Computed values

a CuInP2S6-type monolayer of AgAlP2S6, relaxed from a polar start, dipole pointing up; DFT-LDA (remark: the same calculation in r2SCAN+rVV10 missed its lab check; it has no polar well); mobile-cation height above the midplane 0.001 Å
AgBiP2S6 (monolayer, CuInP2S6-type), relaxed from a polar start, dipole pointing up; DFT (PBEsol) (remark: the same calculation in r2SCAN+rVV10 missed its lab check); mobile-cation height above the midplane 0.486 Å